Crystal	System	Theory	Highest harmonic wavenumber [cm-1]
[Co(C<sub>2</sub>HO<sub>4</sub>)(H<sub>2</sub>O)<sub>5</sub>]2+ cation in aqueous media	octahedral, singlet, ligand bound by 1 carboxyl O, protonated at carboxyl O; ligand, in any protonation state: oxalate	B3LYP-D4/C-PCM with no outer waters	3760